DFT results

When the (100) surface plane of ScFe$_4$As$_2$ (P4$_2$/mnm) (10.4 Å thick) is calculated with PBEsol, the workfunction is 4.58 eV.

We ran HSE03+SOC on the (100) surface plane of NbPt$_2$ (Immm) (5.6 Å thick) and found that its workfunction is 4.70 eV.

We ran PBEsol on the (11-20) surface plane of Pd$_2$NiAu (R-3m) (8.3 Å thick) and found that its workfunction is 4.94 eV.

We ran PBEsol on a (11-20) surface slab of TiRhGe (approximately 9 Å thick, indexed in the ordered unit cell, with Cu on the outermost Rh sites) and found that its workfunction is 4.42 eV.

We ran HSE03 on the (001) surface plane of rock-salt CrN (Fm-3m) (18.2 Å thick) (remark: not the ground state; doubtful: this k-mesh is coarse for a metal) and found that its workfunction is 4.02 eV.

We ran PBEsol on a (110) surface slab of Sc$_2$Au$_3$Ag (with a thickness of about 12 Å) and found that its workfunction is 4.28 eV.

We ran r²SCAN+D3(BJ) on the (100) surface plane of Ti$_3$TaW$_4$ (Cmm2) (7.9 Å thick) and found that its workfunction is 3.82 eV.

We ran r2SCAN on the (010) surface plane of NbMo$_4$ (Fmmm) (6.7 Å thick) and found that its workfunction is 4.70 eV.

We ran HSE06 on Bi substituting for Zr in a sheet of HfZrS2Se2 (16.7% Bi) and found that its workfunction is 6.75 eV.

We ran HSEsol+SOC on the (010) surface plane of VMo$_4$ (C2/m) (4.4 Å thick) and found that its workfunction is 4.63 eV.

When the (110) surface plane of NbRuNiAl (F-43m) (6.4 Å thick) is calculated with BLYP, the workfunction is 3.69 eV.

We ran LDA on the (11-20) surface of GeSi3C (R-3m) (3.6 Å film) and found that its workfunction is 4.31 eV.

When the (110) surface of Ti2WRu (P4/mmm) (4.3 Å film) is calculated with optB88-vdW, the workfunction is 4.18 eV.

We ran r2SCAN on a (100) surface slab of HfGe$_2$ (ca. 8 Å thick, outermost germanium exchanged for silicon) and found that its workfunction is 4.62 eV.

We ran r2SCAN on a 2D sheet of Ni$_5$GaSe$_2$ and found that its workfunction is 4.88 eV.

We ran PBEsol on a (0001) surface slab of V$_4$Mo (film thickness ~9 Å, {111}-oriented with respect to the parent cubic axes, Nb in place of the outermost V) and found that its workfunction is 3.35 eV.

We ran PBEsol on the (101) surface plane of NbRu$_5$Al$_4$ (P4/mmm) (8.9 Å thick) and found that its workfunction is 4.11 eV.

When the (10-10) surface plane of SrAu$_2$AgAl$_2$ (P-3m1) (11.5 Å thick) is calculated with r2SCAN, the workfunction is 4.27 eV.

We ran r2SCAN on the (100) surface plane of CaIrSn (P4/nmm) (8.8 Å thick) and found that its workfunction is 3.43 eV.

We ran r2SCAN on a 2D sheet of MoReS$_4$ (Pc) (1L) and found that its workfunction is 4.52 eV.

We ran LDA on the (10-10) surface plane of La$_3$Rh$_2$NiSn$_3$ (P-62m) (12.9 Å thick) and found that its workfunction is 2.89 eV.

When the (110) surface plane of Sc$_5$ZrAu$_4$ (P4/mmm) (9.3 Å thick) is calculated with r2SCAN, the workfunction is 3.56 eV.

When the (100) surface plane of LaAg$_2$Zn$_2$ (I4/mmm) (6.4 Å thick) is calculated with r²SCAN+SOC, the workfunction is 3.44 eV.

When a (100) surface slab of YIn$_6$ (with a thickness of about 10 Å) is calculated with PBEsol, the workfunction is 3.99 eV.